First-principles data

* hydroxylated α-Al₂O₃(0001) (15.3 bridging OH/nm²), Al atom (bonded to 3 O and Al of the surface) of the adsorbed product of the step O-H* + (O)2AlEt* → (O)3Al* + C2H6 (earlier: AlEt3 monomer binds at O-H and loses Et as C2H6, then the grafted group loses Et as C2H6 to another O-H), coverage 0.73 per nm²: r2SCAN on r2SCAN+rVV10 geometries (remark: the product may have lower forms) Bader charge on Al in the ground state 2.47 e, Bader charge of Al with the core hole (hole charge included) 2.88 e, Bader electron gain ΔN of the adsorbate in response to core ionization (overestimates the transferred charge) 0.59
* zinc-blende AlAs (F-43m), vacancy of As next to interstitial H, charge -2, atom: Al with 1 H at 1.84 Å, 2 Al at 2.66 to 2.67 Å and 3 As at 2.67 to 2.92 Å, part of the defect: DFT (r2SCAN) ground-state Bader charge of Al 1.52 e, shift in the QTAIM atomic charge of Al from its value in the defect-free crystal -0.47 e